Simulation summary

According to optB88-vdW, a neutral iron vacancy (VFe) in Fe2SrBa3O9 (space group P-3m1) (relative to the pure elements, supercell of 45 atoms) (remark: not the ground state; doubtful: it includes the strain energy of another functional's geometry) has a defect formation energy of 8.53 eV.